Simulation summary

CdGaON (Pca2₁, orthorhombic), p-type carriers by HSE06 + SOC -> Seebeck coefficient S at T = 900 K and doping concentration 1e+18 cm⁻³ 740 uV/K, Seebeck coefficient S at T = 900 K and doping concentration 1e+19 cm⁻³ 542 uV/K, Seebeck coefficient S at T = 900 K and doping concentration 1e+20 cm⁻³ 345 uV/K, Seebeck coefficient S at T = 900 K and doping concentration 1e+21 cm⁻³ 156 uV/K
Ti₂VO₆ (Pnnm, orthorhombic), 300 K by r²SCAN+U -> cubic anharmonicity of the forces at classical thermal amplitudes as a percentage of the harmonic term 14, percentage of the inverse lifetime of heat-carrying phonons due to four-phonon collisions 8, coherences' conductivity κC as a percentage of total lattice thermal conductivity 16